Calculated properties

Formula & Symmetry & Functional & Remark & Alloy formation enthalpy from the C222 parent compounds GeSi$_2$O$_6$ and GeHf$_2$O$_6$ [meV/atom] \\
\hline
monoclinic GeHfSiO$_6$ & P2 & SevenNet-l3i5 (machine-learned potential) & doubtful: the cell and its end members may not have kept one structure & -1.706 \\